Computed values

K3Al2GaSb3H3 (Cm)
functional: DFT-LDA
remark: doubtful: it includes the strain energy of another functional's geometry
ΔE$_{mix}$ vs. R3m KAlSbH and R3m KGaSbH: 1.486 meV/atom

CaAg2S2 (P-3m1)
functional: DFT (PBEsol)
atomic volume: 19.8 Å3/atom